{"formula": "(010) intermetallic Ca3Ni2Ga3 surface", "sg": "C2/m, #12", "case": "t_film = 4.1 Å", "xc": "DFT-r2SCAN", "remark": "doubtful", "density of states within about 0.2 eV of the Fermi level [states/eV per atom]": 0.680}
{"formula": "MgGaAlO4", "sg": "Imma", "xc": "DFT-PBEsol", "volume [Å³/atom]": 10.0}
{"formula": "Cu2HgSiS4", "sg": "I-42m, #121", "xc": "PET-OMAD-S (machine-learned potential)", "energy of formation [eV/atom]": -0.45}
{"formula": "Pt5S4Se3Te3", "sg": "P3m1, #156", "case": "neutral Te self-interstitial, 45-atom supercell, referenced to the pure elements", "xc": "DFT-r2SCAN", "remark": "doubtful: it includes the strain energy of another functional's geometry", "defect formation energy [eV]": 2.54}
{"formula": "In5AlAs6 (indium aluminum arsenide)", "sg": "P31m, #157", "xc": "DFT-r2SCAN", "lattice constant a [Å]": 7.371, "lattice constant c [Å]": 6.996}
{"formula": "intermetallic Pt5Ni3Cu8", "sg": "C2/m, #12", "xc": "DFT-r2SCAN", "lattice constant a [Å]": 8.584, "lattice constant b [Å]": 2.677, "lattice constant c [Å]": 17.95}
{"formula": "MgCuAs", "case": "(11-20) film, about 8 Å thick (on the ordered crystal's own axes), with Zn for the outermost Mg", "xc": "HSEsol+SOC", "ionization energy [eV]": 4.83}
{"formula": "(010) intermetallic NbCo6Al5 surface", "sg": "Cmmm, #65", "case": "t_film = 6.1 Å", "xc": "vdW-DF2", "computed band gap [eV]": 0.00}
{"formula": "CuCoSnSe4", "sg": "Imma", "xc": "DFT-PBEsol", "computed band gap [eV]": 0.00}
{"formula": "Ni6Ga8Al", "sg": "R-3", "case": "(0001) surface, 9.7 Å film", "xc": "DFT-PBEsol", "remark": "doubtful", "density of states within about 0.2 eV of the Fermi level [states/eV per atom]": 0.390}
{"formula": "CoTi2Ge2 (cobalt titanium germanide)", "sg": "P4/mbm, #127", "case": "(100) face, t_film = 9.1 Å", "xc": "DFT-HSE06", "remark": "doubtful: it includes the strain energy of another functional's geometry", "surface energy [J/m2]": 1.94}
{"formula": "MoSn3S4Te4", "sg": "Cm, #8", "case": "neutral Mo antisite on the Te site (3-fold site), periodic cell with 24 atoms", "xc": "HISS", "density of states within about 0.4 eV of the Fermi level [states/eV per atom]": 0.245}